{"formula": "alpha-aluminum(III) oxide", "sg": "R-3c", "case": "calcium-chlorine pair (Ca_Al–Cl_O), charge 0, atom: Al with 5 O at 1.78 to 2.01 Å and 1 Cl at 2.13 Å, 2.1 Å from the defect", "xc": "HSE06 ΔSCF on r2SCAN geometries", "remark": "such values missed their lab check, which had only other elements", "Al 2p BE shift vs. pristine crystal [eV]": 0.05}
{"formula": "β-Ga2O3", "sg": "C2/m", "case": "Al on Ga's site next to Ti on Ga's site, charge +1, on the Ga site with 6 O at 1.94 to 2.07 Å, atom: Al with 6 O at 1.87 to 2.01 Å, part of the defect", "xc": "HSE06 ΔSCF on r2SCAN geometries", "remark": "such values missed their lab check, which had only other elements", "Al 2p binding energy minus that of aluminum substituting for gallium in charge state 0 [eV]": 0.51}
{"formula": "amorphous Al2O3 on amorphous SiO2", "case": "Al atom (bonded to 4 O at 1.75 to 1.84 Å; 3.0 Å from the defect's centre; 5.4 Å into the amorphous Al2O3 from the interface) at an O vacancy (charge +2; 5.2 Å into the amorphous Al2O3 from the interface) in a stack", "xc": "r2SCAN ΔSCF on HSE06 geometries", "remark": "atoms' shifts narrowly missed their lab check; one small model of the interface; includes a wider rearrangement of the stack; the frozen core made Al's shifts 12% off in test molecules", "ΔEB(Al 2p) relative to the same atom in the defect-free system [eV]": 0.35}
{"formula": "wurtzite AlN", "sg": "P63mc", "case": "Sc on Al's site next to interstitial H, charge -1, atom: Al with 1 H at 1.78 Å and 4 N at 1.88 to 1.96 Å, 1.8 Å from the defect", "xc": "PBEsol ΔSCF on r2SCAN geometries", "remark": "such values missed their lab check, which had only other elements", "Al 2p BE shift vs. pristine crystal [eV]": -0.74}
{"formula": "Al₂O₃ on InGaZnO₄ (both amorphous)", "case": "Al atom (bonded to 4 O at 1.76 to 2.19 Å and 1 S at 2.16 Å; bonded to the added S; 3.1 Å into the amorphous Al2O3 from the interface) at an O vacancy with added S (charge 0; 5.3 Å into the amorphous Al2O3 from the interface) in a stack", "xc": "PBEsol ΔSCF on HSE06 geometries", "remark": "atoms' shifts narrowly missed their lab check; one small model of the interface; the frozen core made Al's shifts 12% off in test molecules", "Al 2p BE shift (reference: mean peak position inside the amorphous Al₂O₃, defect absent) [eV]": -0.18, "Al 2p binding energy shift due to initial-state effects, relative to the line averaged over the interior of the amorphous Al₂O₃ before the defect is introduced [eV]": 0.11, "screening contribution to the Al 2p binding-energy shift with respect to the average inside the a-Al₂O₃ without the defect [eV]": -0.29}
{"formula": "pseudomorphic Al₀.₂₅Ga₀.₇₅As/GaAs(001)", "case": "Al atom (bonded to 4 As at 2.44 to 2.47 Å; 3.2 Å from the defect's centre; 3.5 Å into the Al0.25Ga0.75As from the interface) at interstitial H (charge +1; 5.6 Å into the Al0.25Ga0.75As from the interface) in a stack", "xc": "PBEsol ΔSCF on HSE06 geometries", "remark": "atoms' shifts narrowly missed their lab check; one small model of the interface; the alloy is an ordered stand-in; the frozen core made Al's shifts 12% off in test molecules", "Al 2p core-level shift (CLS) from the mean binding energy inside the Al₀.₂₅Ga₀.₇₅As in the absence of the defect [eV]": 0.24, "initial-state contribution to the Al 2p core-level shift relative to the mean line position inside defect-free Al₀.₂₅Ga₀.₇₅As [eV]": 0.25, "screening contribution to the Al 2p core-level shift, referenced to the average inside the Al₀.₂₅Ga₀.₇₅As without the defect [eV]": -0.01}
{"formula": "monoclinic hafnium(IV) oxide", "case": "aluminum-niobium pair (Al_Hf–Nb_Hf), charge 0, atom: Al with 6 O at 1.85 to 2.07 Å, part of the defect", "xc": "HSE06 ΔSCF on r2SCAN geometries", "remark": "such values missed their lab check, which had only other elements", "Al 2p binding energy minus that of aluminum substituting for hafnium in charge state -1 [eV]": 0.13}